Computed values

At the RPBE//r2SCAN+rVV10 level, the etch step *Al + *OH + HBr(g) → *Al-Br + H2O(g) (HBr turning OH into H2O; once the site has reacted with 1 HBr) on bare α-Al2O3(0001) (1.37 nm² cell) (remark: not checked against measurements) shows a pre-reaction adsorption energy (negative = favorable) of -0.48 eV, a net energy change from isolated reactants to isolated products of -0.14 eV, a ΔE (separated reactants → adsorbed products) of -0.78 eV and an E_des of the gaseous product of 0.64 eV.

At the HSE06-D3(BJ)//r2SCAN+rVV10 with a CCSD(T) cluster correction level, the reaction O-H* + BCl3 → O-BCl2* + HCl (first ligand exchange) on Si(100)-(2×1), with one OH and one H on each dimer, and every OH on the same side of the row (1.18 nm² cell) (remark: not checked against measurements) shows an adsorption energy prior to reaction (negative values indicate binding) of -1.10 eV, a net energy change from isolated reactants to isolated products of -0.79 eV, an energy of the adsorbed products relative to the separated reactants, prior to desorption of -1.01 eV and an energy of desorption of the volatile reaction product of 0.22 eV.

According to ωB97M-V//r2SCAN+rVV10, the reaction O-H* + HfCl4 → O-HfCl3* + HCl (first ligand exchange) on amorphous InGaZnO4 with an areal OH density of 6.9 groups/nm² (slab model with a 1.16 nm² lateral cell) (remark: not checked against measurements; a more strongly bound state lies off this path; one patch of a glass that a learned potential made) has an adsorption energy prior to reaction, negative for binding of -2.90 eV.

According to HSE06-D3(BJ)//r2SCAN+rVV10 with a ωB97M-V cluster correction, the reaction Si2H6(g) → SiH3* + SiH3* (dissociative adsorption; SiH3 goes to the As atom and SiH3 to the Si atom) at the two atoms of one dimer (bare Si and bare As) on otherwise H-covered Si(001)-2×1 (2.36 nm² cell) (remark: not checked against measurements) has an adsorption energy prior to reaction, negative for binding of -0.46 eV.